Calculated properties

TiIBr (Pmn2_1) was studied in r2SCAN+U+rVV10, where its NN Ti–Br separation equals 2.72 Å and its NN Ti–I separation equals 2.92 Å. Within DFT-r2SCAN, NdMgSn (I4/mmm) is found to have a NN Mg–Sn separation of 3.12 Å and a NN Nd–Sn separation of 3.22 Å. Ba6Co7F26 (Cm) was studied in r2SCAN+U, where its NN Co–F separation equals 1.96 Å and its NN Ba–F separation equals 2.59 Å. Within r2SCAN+U, SrCoO3 (strontium cobaltite) (Pna2_1) is found to have a NN Co–O separation of 1.83 Å and a NN Sr–O separation of 2.54 Å. Within DFT-r2SCAN, Na2Ni2ZrS4 (P-1) is found to have a NN Ni–S separation of 2.25 Å, a NN Zr–S separation of 2.57 Å and a NN Na–S separation of 2.88 Å. Within DFT-r2SCAN, Fr3TeF8 (I-42m) is found to have a NN Te–F separation of 2.07 Å and a NN Fr–F separation of 3.01 Å. Ni4GaP (Pmc2_1) was studied in DFT-r2SCAN, where its NN Ni–P separation equals 2.12 Å and its NN Ni–Ga separation equals 2.31 Å. Within DFT-r2SCAN, Ir2ZnAl (P4/mmm) is found to have a NN Ir–Al separation of 2.58 Å and a NN Ir–Zn separation of 2.61 Å. Within DFT-r2SCAN, LaMgGaGe2 (P3m1) is found to have a NN Ga–Ge separation of 2.62 Å, a NN Mg–Ge separation of 2.64 Å and a NN La–Ge separation of 3.09 Å. Ag8Zn (I4/mmm) was studied in DFT-r2SCAN, where its NN Ag–Zn separation equals 2.75 Å and its minimum Ag–Ag interatomic distance equals 2.80 Å. Within DFT-r2SCAN, URuGa (P-62m) is found to have a NN Ru–Ga separation of 2.59 Å and a NN U–Ru separation of 2.88 Å. K(H3PO4)(H2PO4) (P2_1/c) was studied in DFT-r2SCAN, where its NN H–O separation equals 1.00 Å, its NN P–O separation equals 1.51 Å and its NN K–O separation equals 2.72 Å. Ba2UNpS6 (P21/c) was studied in r2SCAN+rVV10, where its NN U–S separation equals 2.61 Å, its NN Np–S separation equals 2.73 Å and its NN Ba–S separation equals 3.14 Å. Ca2YCu9 (P6_3/mmc) was studied in DFT-r2SCAN, where its minimum Cu–Cu interatomic distance equals 2.49 Å, its NN Y–Cu separation equals 2.94 Å and its NN Ca–Cu separation equals 2.97 Å. Within r2SCAN+rVV10, SrLaAgTe3 (Pnma) is found to have a NN Ag–Te separation of 2.79 Å, a NN La–Te separation of 3.20 Å and a NN Sr–Te separation of 3.36 Å. Ba4Mg3 (I4/mmm) was studied in DFT-r2SCAN, where its minimum Mg–Mg interatomic distance equals 3.34 Å and its NN Ba–Mg separation equals 3.70 Å. Within r2SCAN+U, SrCa7Mn8O23 (Pm) is found to have a NN Mn–O separation of 1.84 Å, a NN Ca–O separation of 2.31 Å and a NN Sr–O separation of 2.43 Å. RbAu2Pb2 (C2/m) was studied in DFT-r2SCAN, where its minimum Au–Au interatomic distance equals 2.87 Å, its NN Au–Pb separation equals 2.89 Å and its NN Rb–Au separation equals 3.47 Å. La6InGa5 (Immm) was studied in DFT-r2SCAN, where its NN La–Ga separation equals 3.25 Å and its NN La–In separation equals 3.34 Å. Mg2Ir5BeB2 (P4/mbm) was studied in DFT-r2SCAN, where its NN Ir–B separation equals 2.16 Å, its NN Ir–Be separation equals 2.47 Å and its NN Mg–B separation equals 2.53 Å. Within r2SCAN+U, SrLa2Co3O9 (C2/c) is found to have a NN Co–O separation of 1.83 Å, a NN La–O separation of 2.45 Å and a NN Sr–O separation of 2.54 Å. (NH4)2MoCl6 (C2/m) was studied in r2SCAN+U+rVV10, where its NN N–H separation equals 1.02 Å, its NN H–Cl separation equals 2.32 Å and its NN Mo–Cl separation equals 2.38 Å. Within DFT-r2SCAN, RuSbTe (Pmn2_1) is found to have a NN Ru–Sb separation of 2.61 Å and a NN Ru–Te separation of 2.63 Å. TiV2S4 (C2/m) was studied in DFT-r2SCAN, where its NN V–S separation equals 2.40 Å and its NN Ti–S separation equals 2.41 Å.